Relaxed structures from a DFT study of these cases:
- a 2-atom In cluster on Si(111), with one CH3 on each top Si atom
- a single In adatom on Si(111), with one CH3 on each top Si atom
- a 3-atom In cluster on Si(111), with one CH3 on each top Si atom
- a 4-atom In cluster on Si(111), with one CH3 on each top Si atom
- a 5-atom In cluster on Si(111), with one CH3 on each top Si atom
- a 6-atom In cluster on Si(111), with one CH3 on each top Si atom

They can include metastable forms and reference structures, such as a clean host or a free molecule. Learned potentials proposed many of the starting structures, and made any amorphous part.

A slab (C9H36In3Si54, net moment 3 μB), relaxed in r2SCAN+rVV10 with the first 27 atoms held:
102
Lattice="11.531 0 0 -5.7655 9.9861 0 0 0 29.4" pbc="T T F"
H 1.919 1.111 2
H 5.762 1.111 2
H 9.606 1.111 2
H -0.003 4.44 2
H 3.841 4.44 2
H 7.684 4.44 2
H -1.925 7.769 2
H 1.919 7.769 2
H 5.762 7.769 2
Si 1.919 1.111 3.496
Si 5.762 1.111 3.496
Si 9.606 1.111 3.496
Si -0.003 4.44 3.496
Si 3.841 4.44 3.496
Si 7.684 4.44 3.496
Si -1.925 7.769 3.496
Si 1.919 7.769 3.496
Si 5.762 7.769 3.496
Si 3.841 0.002 4.28
Si 7.684 0.002 4.28
Si 11.528 0.002 4.28
Si 1.919 3.33 4.28
Si 5.762 3.33 4.28
Si 9.606 3.33 4.28
Si -0.003 6.659 4.28
Si 3.841 6.659 4.28
Si 7.684 6.659 4.28
Si 3.839 0.002 6.629
Si 7.684 0.001 6.628
Si 11.528 0.002 6.629
Si 1.917 3.331 6.627
Si 5.761 3.331 6.629
Si 9.606 3.331 6.628
Si -0.004 6.658 6.628
Si 3.84 6.658 6.629
Si 7.684 6.659 6.629
Si -0.003 2.221 7.412
Si 3.838 2.222 7.41
Si 7.684 2.221 7.409
Si -1.926 5.549 7.413
Si 1.918 5.55 7.413
Si 5.762 5.55 7.414
Si -3.848 8.878 7.414
Si -0.005 8.877 7.409
Si 3.84 8.878 7.411
Si -0.003 2.223 9.762
Si 3.833 2.225 9.758
Si 7.684 2.222 9.758
Si -1.925 5.55 9.763
Si 1.917 5.549 9.764
Si 5.761 5.551 9.765
Si -3.849 8.879 9.764
Si -0.006 8.875 9.758
Si 3.841 8.878 9.76
Si 5.757 1.112 10.531
Si 9.606 1.112 10.545
Si 1.919 7.77 10.546
Si 1.916 1.111 10.553
Si -0.005 4.441 10.555
Si 3.84 4.441 10.555
Si 7.683 4.44 10.55
Si -1.927 7.768 10.553
Si 5.761 7.769 10.556
C 5.761 1.116 12.437
C 1.922 1.111 12.459
C 9.611 1.109 12.45
C -0.007 4.439 12.461
C 3.837 4.442 12.461
C 7.682 4.432 12.457
C -1.926 7.767 12.459
C 1.911 7.774 12.454
C 5.758 7.77 12.461
H 2.536 0.296 12.847
H 6.415 0.332 12.824
H 10.219 0.29 12.839
H 4.758 0.955 12.84
H 8.601 0.989 12.848
H 2.322 2.049 12.85
H 10.013 2.043 12.847
H 6.13 2.071 12.819
H 8.289 3.61 12.844
H 6.668 4.313 12.845
H 0.895 7.654 12.835
H 2.31 8.713 12.845
H 0.912 0.987 12.855
H 0.617 3.633 12.852
H 4.448 3.629 12.856
H -1.017 4.299 12.851
H 2.825 4.32 12.85
H 0.376 5.382 12.855
H 4.236 5.379 12.853
H 8.085 5.364 12.858
H -1.317 6.951 12.851
H 2.518 6.96 12.855
H 6.373 6.958 12.854
H -2.937 7.65 12.852
H 4.747 7.644 12.853
H -1.521 8.702 12.851
H 6.154 8.709 12.853
In 0.673 9.16 15.804
In 6.751 2.612 15.863
In 8.876 0.679 16.255

A slab (C9H36In3Si54, net moment 3 μB), relaxed in r2SCAN+rVV10 with the first 27 atoms held:
102
Lattice="11.531 0 0 -5.7655 9.9861 0 0 0 29.4" pbc="T T F"
H 1.919 1.111 2
H 5.762 1.111 2
H 9.606 1.111 2
H -0.003 4.44 2
H 3.841 4.44 2
H 7.684 4.44 2
H -1.925 7.769 2
H 1.919 7.769 2
H 5.762 7.769 2
Si 1.919 1.111 3.496
Si 5.762 1.111 3.496
Si 9.606 1.111 3.496
Si -0.003 4.44 3.496
Si 3.841 4.44 3.496
Si 7.684 4.44 3.496
Si -1.925 7.769 3.496
Si 1.919 7.769 3.496
Si 5.762 7.769 3.496
Si 3.841 0.002 4.28
Si 7.684 0.002 4.28
Si 11.528 0.002 4.28
Si 1.919 3.33 4.28
Si 5.762 3.33 4.28
Si 9.606 3.33 4.28
Si -0.003 6.659 4.28
Si 3.841 6.659 4.28
Si 7.684 6.659 4.28
Si 3.84 0.003 6.628
Si 7.684 0.004 6.628
Si 11.526 0.002 6.627
Si 1.919 3.331 6.628
Si 5.761 3.331 6.629
Si 9.605 3.33 6.627
Si -0.003 6.66 6.628
Si 3.841 6.66 6.628
Si 7.683 6.66 6.627
Si -0.003 2.221 7.41
Si 3.84 2.221 7.414
Si 7.683 2.222 7.414
Si -1.926 5.55 7.408
Si 5.762 5.549 7.414
Si 1.919 5.55 7.41
Si -3.849 8.88 7.408
Si -0.003 8.88 7.41
Si 3.839 8.879 7.412
Si -0.003 2.22 9.758
Si 3.84 2.221 9.764
Si 7.683 2.223 9.765
Si 5.762 5.55 9.765
Si -1.924 5.551 9.756
Si 1.923 5.552 9.759
Si -3.85 8.88 9.755
Si 0 8.882 9.759
Si 3.839 8.879 9.762
Si 0 4.441 10.537
Si -1.925 7.774 10.535
Si 5.761 7.77 10.55
Si 1.918 1.111 10.551
Si 5.762 1.113 10.555
Si 9.605 1.113 10.551
Si 3.841 4.44 10.555
Si 7.687 4.443 10.554
Si 1.917 7.769 10.553
C -0.006 4.439 12.446
C -1.938 7.771 12.44
C 1.914 1.108 12.457
C 5.762 1.112 12.461
C 9.614 1.111 12.457
C 3.834 4.442 12.462
C 7.692 4.45 12.463
C 1.908 7.771 12.46
C 5.756 7.772 12.455
H 1.308 0.288 12.847
H 10.63 1.004 12.84
H 1.505 2.042 12.847
H -0.609 3.609 12.823
H 1.004 4.333 12.847
H -0.427 5.368 12.838
H 7.289 5.391 12.847
H -2.546 6.944 12.816
H 5.15 6.953 12.847
H -0.933 7.65 12.849
H -2.351 8.7 12.837
H 1.51 8.712 12.843
H 5.349 8.706 12.846
H 5.148 0.3 12.854
H 9.018 0.286 12.853
H 2.925 0.995 12.851
H 6.774 0.987 12.853
H 9.202 2.041 12.854
H 5.365 2.051 12.851
H 3.239 3.614 12.851
H 7.083 3.637 12.862
H 4.847 4.341 12.857
H 8.706 4.334 12.852
H 3.413 5.37 12.852
H 1.289 6.962 12.853
H 2.916 7.644 12.86
H 6.768 7.657 12.85
In -3.274 6.633 15.883
In -0.845 4.137 15.964
In -0.422 6.987 16.239

A slab (C9H36In3Si54, net moment 3 μB), relaxed in r2SCAN+rVV10 with the first 27 atoms held:
102
Lattice="11.531 0 0 -5.7655 9.9861 0 0 0 29.4" pbc="T T F"
H 1.919 1.111 2
H 5.762 1.111 2
H 9.606 1.111 2
H -0.003 4.44 2
H 3.841 4.44 2
H 7.684 4.44 2
H -1.925 7.769 2
H 1.919 7.769 2
H 5.762 7.769 2
Si 1.919 1.111 3.496
Si 5.762 1.111 3.496
Si 9.606 1.111 3.496
Si -0.003 4.44 3.496
Si 3.841 4.44 3.496
Si 7.684 4.44 3.496
Si -1.925 7.769 3.496
Si 1.919 7.769 3.496
Si 5.762 7.769 3.496
Si 3.841 0.002 4.28
Si 7.684 0.002 4.28
Si 11.528 0.002 4.28
Si 1.919 3.33 4.28
Si 5.762 3.33 4.28
Si 9.606 3.33 4.28
Si -0.003 6.659 4.28
Si 3.841 6.659 4.28
Si 7.684 6.659 4.28
Si 3.84 0.002 6.628
Si 7.683 0.003 6.628
Si 11.527 0.002 6.628
Si 1.918 3.33 6.629
Si 5.762 3.329 6.629
Si 9.605 3.33 6.629
Si -0.004 6.659 6.629
Si 3.84 6.659 6.629
Si 7.684 6.659 6.628
Si -0.004 2.221 7.412
Si 3.84 2.22 7.412
Si 7.684 2.221 7.415
Si -1.925 5.548 7.412
Si 1.918 5.549 7.412
Si 5.762 5.549 7.41
Si -3.847 8.879 7.409
Si -0.003 8.879 7.411
Si 3.84 8.879 7.41
Si -0.004 2.222 9.762
Si 3.841 2.22 9.761
Si 7.684 2.221 9.767
Si -1.925 5.548 9.761
Si 1.918 5.55 9.761
Si 5.762 5.546 9.759
Si -3.843 8.88 9.759
Si -0.002 8.88 9.76
Si 3.838 8.881 9.759
Si 1.918 1.113 10.55
Si 3.839 4.439 10.548
Si -1.922 7.768 10.546
Si 1.918 7.769 10.549
Si 5.763 7.769 10.534
Si 5.761 1.111 10.554
Si 9.607 1.112 10.554
Si -0.003 4.44 10.553
Si 7.684 4.441 10.555
C 5.753 7.771 12.444
C 1.91 1.109 12.456
C 5.755 1.108 12.46
C 9.602 1.11 12.461
C -0.006 4.44 12.459
C 3.834 4.438 12.454
C 7.674 4.448 12.462
C -1.929 7.764 12.451
C 1.916 7.772 12.455
H 0.894 1 12.84
H 4.741 0.984 12.847
H 8.588 0.988 12.848
H -1.021 4.332 12.847
H 2.822 4.318 12.843
H 6.659 4.335 12.846
H 4.23 5.376 12.848
H -1.319 6.95 12.848
H 6.359 6.952 12.84
H -2.944 7.638 12.833
H 0.903 7.666 12.847
H 4.732 7.653 12.817
H 2.33 8.703 12.846
H 6.153 8.712 12.83
H 2.506 0.283 12.851
H 6.364 0.292 12.852
H 10.211 0.295 12.857
H 2.321 2.038 12.855
H 6.153 2.044 12.855
H 10 2.047 12.855
H 0.593 3.617 12.852
H 4.445 3.624 12.85
H 8.276 3.629 12.861
H 0.405 5.372 12.853
H 8.079 5.383 12.853
H 2.514 6.949 12.852
H -1.541 8.702 12.851
In 4.313 6.95 15.795
In -4.212 8.605 15.773
In 5.846 7.753 18.136

A slab (C9H36In3Si54, net moment 3 μB), relaxed in r2SCAN+rVV10 with the first 27 atoms held:
102
Lattice="11.531 0 0 -5.7655 9.9861 0 0 0 29.4" pbc="T T F"
H 1.919 1.111 2
H 5.762 1.111 2
H 9.606 1.111 2
H -0.003 4.44 2
H 3.841 4.44 2
H 7.684 4.44 2
H -1.925 7.769 2
H 1.919 7.769 2
H 5.762 7.769 2
Si 1.919 1.111 3.496
Si 5.762 1.111 3.496
Si 9.606 1.111 3.496
Si -0.003 4.44 3.496
Si 3.841 4.44 3.496
Si 7.684 4.44 3.496
Si -1.925 7.769 3.496
Si 1.919 7.769 3.496
Si 5.762 7.769 3.496
Si 3.841 0.002 4.28
Si 7.684 0.002 4.28
Si 11.528 0.002 4.28
Si 1.919 3.33 4.28
Si 5.762 3.33 4.28
Si 9.606 3.33 4.28
Si -0.003 6.659 4.28
Si 3.841 6.659 4.28
Si 7.684 6.659 4.28
Si 3.84 0.001 6.628
Si 7.683 0.002 6.629
Si 11.526 0.002 6.628
Si 1.918 3.331 6.628
Si 5.763 3.331 6.628
Si 9.604 3.332 6.628
Si -0.004 6.659 6.629
Si 3.84 6.659 6.629
Si 7.683 6.657 6.628
Si -0.006 2.222 7.408
Si 3.841 2.221 7.409
Si 7.684 2.221 7.413
Si 1.918 5.55 7.413
Si 5.761 5.549 7.413
Si -1.926 5.55 7.415
Si -3.848 8.877 7.408
Si -0.004 8.877 7.413
Si 3.839 8.878 7.413
Si -0.01 2.226 9.756
Si 3.843 2.224 9.757
Si 7.684 2.223 9.763
Si 5.761 5.55 9.764
Si -1.927 5.552 9.767
Si 1.917 5.551 9.763
Si -3.85 8.876 9.756
Si -0.004 8.878 9.763
Si 3.838 8.879 9.763
Si 1.915 1.114 10.524
Si 5.763 1.111 10.548
Si 9.605 1.111 10.553
Si -0.005 4.442 10.553
Si 3.838 4.441 10.552
Si 7.682 4.441 10.555
Si -1.928 7.773 10.554
Si 1.917 7.769 10.553
Si 5.76 7.769 10.552
C 1.914 1.102 12.432
C 5.764 1.11 12.453
C 9.611 1.11 12.46
C -0.004 4.438 12.459
C 3.837 4.43 12.458
C 7.68 4.436 12.461
C -1.933 7.777 12.462
C 1.917 7.767 12.459
C 5.761 7.765 12.457
H 2.531 0.278 12.799
H 6.38 0.299 12.846
H 10.218 0.29 12.849
H 0.9 0.97 12.816
H 4.754 0.983 12.848
H 2.317 2.031 12.839
H 6.156 2.05 12.846
H 4.442 3.607 12.845
H -1.015 4.305 12.85
H 2.825 4.311 12.85
H 2.531 6.953 12.848
H 6.382 6.956 12.847
H 4.751 7.63 12.849
H -2.946 7.651 12.849
H 8.599 0.993 12.854
H 10.017 2.044 12.851
H 0.616 3.63 12.851
H 8.293 3.622 12.85
H 6.668 4.309 12.851
H 0.386 5.379 12.851
H 4.244 5.361 12.858
H 8.076 5.373 12.855
H -1.32 6.966 12.857
H 0.906 7.642 12.85
H -1.538 8.717 12.854
H 2.315 8.704 12.852
H 6.149 8.704 12.855
In 1.936 0.2 15.777
In 4.12 2.113 16.018
In 3.372 1.298 18.711

A slab (C9H36In3Si54, net moment 3 μB), relaxed in PBEsol with the first 27 atoms held:
102
Lattice="11.531 0 0 -5.7655 9.9861 0 0 0 29.4" pbc="T T F"
H 1.919 1.111 2
H 5.762 1.111 2
H 9.606 1.111 2
H -0.003 4.44 2
H 3.841 4.44 2
H 7.684 4.44 2
H -1.925 7.769 2
H 1.919 7.769 2
H 5.762 7.769 2
Si 1.919 1.111 3.496
Si 5.762 1.111 3.496
Si 9.606 1.111 3.496
Si -0.003 4.44 3.496
Si 3.841 4.44 3.496
Si 7.684 4.44 3.496
Si -1.925 7.769 3.496
Si 1.919 7.769 3.496
Si 5.762 7.769 3.496
Si 3.841 0.002 4.28
Si 7.684 0.002 4.28
Si 11.528 0.002 4.28
Si 1.919 3.33 4.28
Si 5.762 3.33 4.28
Si 9.606 3.33 4.28
Si -0.003 6.659 4.28
Si 3.841 6.659 4.28
Si 7.684 6.659 4.28
Si 3.84 0.002 6.625
Si 7.684 0.001 6.625
Si 11.528 0.002 6.625
Si 1.918 3.331 6.624
Si 5.762 3.33 6.625
Si 9.606 3.33 6.625
Si -0.004 6.658 6.625
Si 3.841 6.658 6.625
Si 7.684 6.659 6.626
Si -0.003 2.221 7.405
Si 3.839 2.222 7.404
Si 7.684 2.221 7.405
Si -1.925 5.549 7.407
Si 1.918 5.55 7.407
Si 5.762 5.549 7.407
Si -3.847 8.878 7.406
Si -0.004 8.877 7.404
Si 3.841 8.877 7.405
Si 3.836 2.224 9.75
Si -0.003 2.222 9.752
Si 7.685 2.221 9.751
Si -1.925 5.549 9.754
Si 1.918 5.55 9.755
Si 5.762 5.55 9.755
Si -3.848 8.878 9.754
Si -0.005 8.875 9.75
Si 3.841 8.878 9.752
Si 1.917 1.111 10.541
Si 5.758 1.112 10.526
Si 9.607 1.111 10.538
Si -0.004 4.44 10.543
Si 3.84 4.441 10.544
Si 7.684 4.439 10.542
Si -1.926 7.768 10.542
Si 1.919 7.77 10.539
Si 5.762 7.769 10.543
C 1.923 1.111 12.446
C 5.76 1.115 12.433
C 9.614 1.108 12.444
C -0.005 4.438 12.448
C 3.838 4.443 12.449
C 7.684 4.431 12.449
C -1.925 7.766 12.448
C 1.912 7.773 12.446
C 5.761 7.769 12.448
H 2.574 0.312 12.836
H 6.448 0.347 12.826
H 10.26 0.305 12.833
H 0.909 0.948 12.843
H 4.753 0.915 12.834
H 8.601 0.948 12.848
H 2.291 2.073 12.837
H 6.097 2.092 12.821
H 9.985 2.066 12.841
H 0.655 3.649 12.84
H 4.487 3.647 12.848
H 8.327 3.625 12.838
H -1.019 4.259 12.84
H 2.821 4.28 12.84
H 6.666 4.272 12.84
H 0.347 5.404 12.843
H 4.203 5.405 12.841
H 8.055 5.387 12.85
H -1.28 6.965 12.842
H 2.556 6.975 12.848
H 6.412 6.972 12.842
H -2.941 7.608 12.842
H 0.892 7.614 12.831
H 4.745 7.604 12.842
H -1.552 8.724 12.844
H 2.279 8.736 12.841
H 6.125 8.731 12.841
In 0.701 9.16 15.811
In 6.758 2.63 15.867
In 8.881 0.704 16.294

A slab (C9H36In3Si54, net moment 3 μB), relaxed in rev-vdW-DF2 with the first 27 atoms held:
102
Lattice="11.531 0 0 -5.7655 9.9861 0 0 0 29.4" pbc="T T F"
H 1.919 1.111 2
H 5.762 1.111 2
H 9.606 1.111 2
H -0.003 4.44 2
H 3.841 4.44 2
H 7.684 4.44 2
H -1.925 7.769 2
H 1.919 7.769 2
H 5.762 7.769 2
Si 1.919 1.111 3.496
Si 5.762 1.111 3.496
Si 9.606 1.111 3.496
Si -0.003 4.44 3.496
Si 3.841 4.44 3.496
Si 7.684 4.44 3.496
Si -1.925 7.769 3.496
Si 1.919 7.769 3.496
Si 5.762 7.769 3.496
Si 3.841 0.002 4.28
Si 7.684 0.002 4.28
Si 11.528 0.002 4.28
Si 1.919 3.33 4.28
Si 5.762 3.33 4.28
Si 9.606 3.33 4.28
Si -0.003 6.659 4.28
Si 3.841 6.659 4.28
Si 7.684 6.659 4.28
Si 3.84 0.002 6.636
Si 7.684 0.001 6.636
Si 11.528 0.002 6.636
Si -1.924 3.33 6.636
Si 1.918 3.331 6.635
Si 5.762 3.331 6.636
Si -0.003 6.658 6.636
Si 3.841 6.658 6.636
Si 7.684 6.659 6.637
Si -0.002 2.221 7.429
Si 3.84 2.222 7.427
Si 7.685 2.221 7.426
Si -1.924 5.549 7.429
Si 1.919 5.549 7.429
Si 5.763 5.55 7.43
Si -3.847 8.878 7.43
Si -0.004 8.877 7.426
Si 3.842 8.877 7.427
Si -0.002 2.221 9.785
Si 3.837 2.223 9.783
Si 7.686 2.221 9.781
Si -1.924 5.549 9.786
Si 1.919 5.548 9.786
Si 5.763 5.55 9.787
Si -3.847 8.878 9.788
Si -0.004 8.875 9.782
Si 3.843 8.878 9.783
Si 1.919 1.111 10.582
Si 5.76 1.111 10.564
Si 9.607 1.111 10.576
Si -0.003 4.439 10.583
Si 3.841 4.44 10.582
Si 7.685 4.439 10.578
Si -1.925 7.767 10.581
Si 1.921 7.769 10.575
Si 5.762 7.768 10.584
C 1.923 1.111 12.499
C 5.762 1.114 12.48
C 9.611 1.108 12.491
C -0.005 4.439 12.499
C 3.84 4.442 12.499
C 7.687 4.433 12.495
C -1.925 7.766 12.497
C 1.917 7.772 12.492
C 5.761 7.769 12.5
H 2.558 0.303 12.89
H 6.431 0.335 12.873
H 10.243 0.298 12.882
H 4.753 0.932 12.88
H 0.909 0.966 12.896
H 8.596 0.964 12.89
H 2.307 2.064 12.891
H 6.113 2.082 12.868
H 9.996 2.058 12.888
H 0.639 3.639 12.893
H 4.474 3.636 12.895
H 8.315 3.619 12.884
H -1.019 4.279 12.893
H 2.823 4.297 12.892
H 6.668 4.293 12.886
H 0.364 5.396 12.895
H 4.221 5.395 12.892
H 8.074 5.381 12.895
H -1.293 6.957 12.892
H 2.548 6.966 12.893
H 6.396 6.963 12.895
H -2.941 7.624 12.892
H 0.897 7.628 12.878
H 4.745 7.622 12.894
H -1.539 8.717 12.892
H 2.298 8.727 12.884
H 6.14 8.722 12.894
In 6.739 2.728 16.043
In 0.683 9.089 15.998
In 8.885 0.728 16.4

A slab (C9H36In3Si54, net moment 3 μB), relaxed in PBEsol with the first 27 atoms held:
102
Lattice="11.531 0 0 -5.7655 9.9861 0 0 0 29.4" pbc="T T F"
H 1.919 1.111 2
H 5.762 1.111 2
H 9.606 1.111 2
H -0.003 4.44 2
H 3.841 4.44 2
H 7.684 4.44 2
H -1.925 7.769 2
H 1.919 7.769 2
H 5.762 7.769 2
Si 1.919 1.111 3.496
Si 5.762 1.111 3.496
Si 9.606 1.111 3.496
Si -0.003 4.44 3.496
Si 3.841 4.44 3.496
Si 7.684 4.44 3.496
Si -1.925 7.769 3.496
Si 1.919 7.769 3.496
Si 5.762 7.769 3.496
Si 3.841 0.002 4.28
Si 7.684 0.002 4.28
Si 11.528 0.002 4.28
Si 1.919 3.33 4.28
Si 5.762 3.33 4.28
Si 9.606 3.33 4.28
Si -0.003 6.659 4.28
Si 3.841 6.659 4.28
Si 7.684 6.659 4.28
Si 3.84 0.002 6.625
Si 7.683 0.003 6.625
Si 11.527 0.002 6.625
Si 1.918 3.33 6.626
Si 5.762 3.329 6.626
Si 9.605 3.33 6.625
Si -0.004 6.659 6.625
Si 3.84 6.659 6.626
Si 7.684 6.659 6.625
Si -0.004 2.221 7.406
Si 3.84 2.22 7.405
Si 7.684 2.221 7.409
Si -1.925 5.548 7.405
Si 1.918 5.549 7.405
Si 5.762 5.549 7.404
Si -3.847 8.879 7.403
Si -0.003 8.879 7.404
Si 3.84 8.879 7.403
Si -0.004 2.222 9.754
Si 3.841 2.22 9.753
Si 7.684 2.221 9.758
Si -1.925 5.548 9.753
Si 1.918 5.55 9.753
Si 5.762 5.546 9.751
Si -3.843 8.88 9.75
Si -0.002 8.88 9.751
Si 3.838 8.881 9.751
Si 1.918 1.113 10.539
Si 5.761 1.111 10.544
Si 9.607 1.112 10.544
Si -0.003 4.44 10.543
Si 3.839 4.439 10.538
Si 7.684 4.441 10.544
Si -1.922 7.768 10.536
Si 1.918 7.769 10.539
Si 5.763 7.769 10.523
C 1.91 1.109 12.445
C 5.755 1.108 12.449
C -0.006 4.44 12.449
C 3.834 4.438 12.443
C -1.929 7.764 12.44
C 1.916 7.772 12.444
C 5.753 7.771 12.433
C 9.602 1.11 12.45
C 7.674 4.448 12.451
H 2.543 0.3 12.842
H 6.402 0.308 12.843
H 10.249 0.311 12.848
H 4.737 0.943 12.837
H 8.584 0.947 12.839
H 0.889 0.96 12.831
H 2.288 2.062 12.846
H 6.12 2.069 12.846
H 9.967 2.071 12.845
H 0.631 3.634 12.843
H 4.483 3.641 12.841
H -1.026 4.291 12.838
H 2.817 4.277 12.834
H 6.654 4.294 12.837
H 0.372 5.396 12.844
H 4.197 5.401 12.839
H 8.046 5.407 12.844
H -1.282 6.967 12.839
H 2.552 6.965 12.843
H 6.396 6.969 12.831
H -2.949 7.596 12.824
H 0.898 7.625 12.838
H 4.727 7.612 12.808
H -1.574 8.727 12.842
H 2.297 8.728 12.837
H 6.12 8.736 12.821
H 8.314 3.646 12.852
In 4.313 6.95 15.786
In -4.212 8.605 15.764
In 5.846 7.753 18.127

A slab (C9H36In3Si54, net moment 3 μB), relaxed in rev-vdW-DF2 with the first 27 atoms held:
102
Lattice="11.531 0 0 -5.7655 9.9861 0 0 0 29.4" pbc="T T F"
H 1.919 1.111 2
H 5.762 1.111 2
H 9.606 1.111 2
H -0.003 4.44 2
H 3.841 4.44 2
H 7.684 4.44 2
H -1.925 7.769 2
H 1.919 7.769 2
H 5.762 7.769 2
Si 1.919 1.111 3.496
Si 5.762 1.111 3.496
Si 9.606 1.111 3.496
Si -0.003 4.44 3.496
Si 3.841 4.44 3.496
Si 7.684 4.44 3.496
Si -1.925 7.769 3.496
Si 1.919 7.769 3.496
Si 5.762 7.769 3.496
Si 3.841 0.002 4.28
Si 7.684 0.002 4.28
Si 11.528 0.002 4.28
Si 1.919 3.33 4.28
Si 5.762 3.33 4.28
Si 9.606 3.33 4.28
Si -0.003 6.659 4.28
Si 3.841 6.659 4.28
Si 7.684 6.659 4.28
Si 3.84 0.002 6.635
Si 7.683 0.003 6.636
Si 11.528 0.002 6.636
Si 1.918 3.33 6.636
Si 5.762 3.33 6.636
Si 9.605 3.33 6.636
Si -0.004 6.659 6.636
Si 3.84 6.659 6.636
Si 7.684 6.659 6.636
Si -0.004 2.221 7.429
Si 3.84 2.22 7.428
Si 7.684 2.221 7.431
Si -1.925 5.548 7.428
Si 1.918 5.549 7.428
Si 5.762 5.549 7.427
Si -3.847 8.878 7.427
Si -0.004 8.879 7.427
Si 3.84 8.879 7.426
Si -0.004 2.221 9.786
Si 3.841 2.22 9.784
Si 7.683 2.221 9.79
Si -1.925 5.548 9.785
Si 1.917 5.549 9.785
Si 5.762 5.546 9.783
Si -3.844 8.88 9.783
Si -0.003 8.879 9.783
Si 3.838 8.88 9.783
Si 1.918 1.112 10.578
Si 5.761 1.111 10.583
Si 9.606 1.111 10.583
Si -0.003 4.44 10.582
Si 3.839 4.439 10.577
Si 7.684 4.441 10.583
Si -1.923 7.767 10.576
Si 1.918 7.769 10.578
Si 5.762 7.769 10.566
C 1.913 1.111 12.494
C 5.756 1.108 12.499
C 9.605 1.109 12.499
C -0.004 4.441 12.498
C 3.837 4.437 12.492
C 7.677 4.447 12.5
C -1.926 7.765 12.491
C 1.917 7.773 12.493
C 5.757 7.77 12.485
H 2.535 0.296 12.891
H 6.39 0.302 12.893
H 10.239 0.302 12.895
H 0.893 0.977 12.883
H 4.739 0.961 12.89
H 8.588 0.963 12.892
H 2.304 2.058 12.892
H 6.136 2.061 12.895
H 9.985 2.062 12.895
H 0.622 3.627 12.893
H 4.474 3.633 12.889
H 8.305 3.638 12.9
H -1.022 4.306 12.892
H 2.821 4.29 12.886
H 6.659 4.309 12.891
H 0.388 5.389 12.892
H 4.213 5.392 12.887
H 8.064 5.399 12.893
H -1.289 6.96 12.887
H 2.541 6.96 12.892
H 6.39 6.96 12.879
H -2.943 7.613 12.88
H 0.899 7.64 12.889
H 4.735 7.626 12.867
H -1.553 8.719 12.89
H 2.31 8.722 12.885
H 6.138 8.726 12.873
In 4.239 6.89 15.943
In -4.147 8.664 15.919
In 5.842 7.751 18.277

A slab (C9H36In4Si54, net moment 2 μB), relaxed in r2SCAN+rVV10 with the first 27 atoms held:
103
Lattice="11.531 0 0 -5.7655 9.9861 0 0 0 29.4" pbc="T T F"
H 1.919 1.111 2
H 5.762 1.111 2
H 9.606 1.111 2
H -0.003 4.44 2
H 3.841 4.44 2
H 7.684 4.44 2
H -1.925 7.769 2
H 1.919 7.769 2
H 5.762 7.769 2
Si 1.919 1.111 3.496
Si 5.762 1.111 3.496
Si 9.606 1.111 3.496
Si -0.003 4.44 3.496
Si 3.841 4.44 3.496
Si 7.684 4.44 3.496
Si -1.925 7.769 3.496
Si 1.919 7.769 3.496
Si 5.762 7.769 3.496
Si 3.841 0.002 4.28
Si 7.684 0.002 4.28
Si 11.528 0.002 4.28
Si 1.919 3.33 4.28
Si 5.762 3.33 4.28
Si 9.606 3.33 4.28
Si -0.003 6.659 4.28
Si 3.841 6.659 4.28
Si 7.684 6.659 4.28
Si 3.84 0.004 6.633
Si 7.68 0.004 6.633
Si 11.525 0.004 6.633
Si 1.916 3.332 6.633
Si 5.761 3.33 6.631
Si 9.602 3.333 6.633
Si -0.006 6.661 6.634
Si 3.838 6.661 6.632
Si 7.683 6.661 6.631
Si -0.01 2.225 7.424
Si 3.837 2.224 7.426
Si 7.679 2.224 7.429
Si -1.93 5.553 7.428
Si 1.914 5.552 7.424
Si 5.759 5.55 7.418
Si -3.849 8.882 7.42
Si -0.007 8.88 7.431
Si 3.833 8.883 7.422
Si -0.009 2.228 9.775
Si 3.84 2.226 9.779
Si 7.68 2.227 9.783
Si -1.929 5.557 9.781
Si 1.912 5.555 9.776
Si 5.763 5.553 9.768
Si -3.848 8.885 9.77
Si -0.01 8.885 9.787
Si 3.834 8.887 9.773
Si 1.911 1.12 10.563
Si 5.757 1.119 10.584
Si 9.6 1.118 10.578
Si -0.011 4.447 10.577
Si 3.837 4.45 10.564
Si 7.679 4.447 10.579
Si -1.935 7.776 10.582
Si 1.913 7.774 10.575
Si 5.756 7.774 10.55
C 1.888 1.12 12.468
C 5.746 1.115 12.489
C 9.597 1.115 12.484
C -0.019 4.447 12.482
C 7.665 4.446 12.484
C 3.83 4.458 12.477
C -1.953 7.777 12.487
C 1.921 7.752 12.485
C 5.741 7.768 12.453
H 0.869 0.97 12.834
H 4.259 5.394 12.848
H 2.545 6.932 12.849
H 4.721 7.666 12.834
H 2.503 0.318 12.881
H 6.368 0.307 12.879
H 10.203 0.298 12.882
H 4.735 0.975 12.877
H 8.585 1.002 12.877
H 10.005 2.05 12.877
H 2.257 2.067 12.869
H 6.131 2.056 12.886
H 0.602 3.645 12.884
H 4.417 3.63 12.88
H 8.284 3.637 12.877
H -1.03 4.312 12.87
H 6.653 4.309 12.868
H 2.811 4.361 12.86
H 0.363 5.391 12.875
H 8.05 5.387 12.882
H 6.333 6.948 12.863
H -1.329 6.975 12.886
H -2.966 7.636 12.871
H 0.915 7.615 12.887
H -1.578 8.723 12.882
H 2.323 8.681 12.895
H 6.146 8.698 12.856
In 3.253 5.556 15.763
In 0.725 1.696 15.879
In 4.535 8.493 15.853
In -4.221 8.894 16.268
